An O atom (bonded to 1 In, 1 Ga and 1 Zn; 3.99 Å from the defect) at an O vacancy holding one H (charge -1; as H on metal; the missing O was bonded to 2 Ga and 1 Zn; nearest metals In at 2.0 Å, In at 2.1 Å, In at 2.4 Å, Ga at 2.8 Å and Ga at 3.5 Å) in a-InGaZnO4 was studied in r²SCAN (remark: not checked against measurements; a learned potential made the glass; it may ionize in a larger cell; metals trap two of the electrons, and in HSE06 such forms are almost never as stable as charge +1; without the cell's charged background, about 0.2 eV higher per unit of positive charge; with the core hole its sign may differ), where its initial-state contribution to the O 1s binding energy shift from the average over O atoms in the defect-free film equals -0.33 eV and its O 1s binding energy shift without final-state effects, relative to the same atom in the absence of the defect equals -0.10 eV.